- Sc₆MoAs₂ (P6̄2m): DFT (PBEsol) incompressibility 85 GPa
- BaPd₂SnSb(1 0 0) surface (P4/nmm), 4.7 Å film: HSE06 hybrid DFT DOS within ~0.2 eV of E_F 0.599 states/eV per atom
- FePd₃Cu(0 0 1) surface (Cmcm), 7.7 Å film: DFT-LDA DOS within ~0.2 eV of E_F 0.847 states/eV per atom, spin polarization ratio near the Fermi energy -61.94 %, maximum atom-resolved spin moment 3.181 μB
- HfGeO₄ (C2/c), B-for-Ge substitution, 1 in 4: r2SCAN meta-GGA total magnetization of the cell 1 μB, maximum atom-resolved spin moment 0.182 μB
- Hf₃TiPt₆Ni₆ (Fmm2): r2SCAN meta-GGA enthalpy of formation -0.84 eV per atom
- Ni₂In₃(112̄0) surface (P3̄m1), 8.7 Å film: r2SCAN meta-GGA surface formation energy 1.07 J m⁻²
- PbSnSeTe (R3̄m), S-for-Te substitution (next to 6 Sn), 1 in 8: HSE06 hybrid DFT (remark: doubtful: it includes the strain energy of another functional's geometry) substitution energy E_sub 0.00 eV
- Ni₂CuAl₃ (P4/mmm): HSE03 theoretical band gap E_g 0.00 eV
- Zn₃SeTe₂(0 1 0) surface (Cc), 18.8 Å film: DFT (PBEsol) surface formation energy 0.37 J m⁻²
- RuCoGa₂(1 1 0) surface (Fm3̄m), 8.3 Å film: DFT-LDA DOS within ~0.2 eV of E_F 1.047 states/eV per atom
- TaPd (P4/nmm), Pb substituting for Pd, 1 in 16: r2SCAN meta-GGA unit-cell edge length a 3.309 Å, unit cell dimension c 6.090 Å, avg. dopant–NN distance (14 neighbors) 3.022 Å, atomic volume change ΔΩ/Ω_0 1.708 %
- ScHf₃Te₈ (C2/m): r2SCAN-L (remark: doubtful: it includes the strain energy of another functional's geometry) enthalpy of formation -0.98 eV per atom
- TiNbFe4 (P-3m1): PBEsol+SOC (remark: doubtful) magnetization M 0.20 μB/atom
- BiIn₂Sb₃Te₉ (P1): r2SCAN+D3(BJ) DOS within ~0.4 eV of E_F 0.154 states/eV per atom
- Hf₅TiN₆ (P2/m): optB88-vdW DOS within ~0.4 eV of E_F 0.331 states/eV per atom
- TiNbZnSn (Pmmm), neutral Nb vacancy, 32-atom cell, from the pure elements: r2SCAN meta-GGA formation energy E_f 0.85 eV
- Al2Te3 (R-3): DFT (PBEsol) Voigt–Reuss–Hill shear modulus 23.67 GPa, VRH Young's modulus 59.38 GPa, elastic stiffness coefficient c11 84.53 GPa, elastic stiffness coefficient c12 30.60 GPa, elastic stiffness coefficient c13 18.07 GPa, elastic stiffness coefficient c33 65.87 GPa
- tetragonal rutile VO₂, Co-for-vanadium substitution, 12.5% Co: HSE06 hybrid DFT DOS within ~0.4 eV of E_F 0.022 states/eV per atom, spin polarization ratio near the Fermi energy 98.40 %, total magnetization of the cell 6 μB, maximum atom-resolved spin moment 0.858 μB
- K₂Al₂O₃F₂ (C2/m), S-for-O substitution (4-fold site), 1 in 12: HSE06 hybrid DFT substitution energy E_sub 2.96 eV
- TiNbWCo9 (Amm2), Al substituting for Co (next to 8 Co, 2 Nb and 2 W), 1 in 18: r2SCAN meta-GGA unit-cell edge length a 3.620 Å, unit-cell parameter b 5.045 Å, unit cell dimension c 15.15 Å, avg. dopant–NN distance (12 neighbors) 2.574 Å, atomic volume change ΔΩ/Ω_0 1.614 %
- Ca₂IrRhGe₄ (Amm2), Bi-for-Ge substitution (next to 1 Ge, 2 Ir and 1 Rh), 1 in 16: SevenNet-l3i5 (machine-learned potential) substitution energy E_sub 0.76 eV
- Au₂SnBi(1 0 0) surface (Pmmn), 11.0 Å film: DFT (PBEsol) surface formation energy 0.71 J m⁻²
- tetragonal WO₃ (P4/nmm), Si-for-W substitution, 1 in 8: LDA+SOC total magnetization of the cell 0.036 μB, maximum atom-resolved spin moment 0.002 μB
- EuTiO₃Cl, film with its surfaces parallel to the (100) planes, about 9 Å thick, with S for the outermost O: HSE06 hybrid DFT magnetization M 1.00 μB/atom